First-principles data

| Compound | Symmetry | Theory | Cell volume per atom [Å^3/atom] |
|---|---|---|---|
| ordered InP0.5As0.5 | P-4m2, tetragonal | PW91 | 27.8 |
| InNi2Sb | Pmma, orthorhombic | PET-OMat-S (machine-learned potential) | 17.5 |